compound	system	theory	near-Fermi-level density of states (DOS, window half-width ≈ 0.4 eV) [states/eV per atom]
cubic SnNb3	Mg at the Nb position, 1-in-24 replacement	HSE	0.739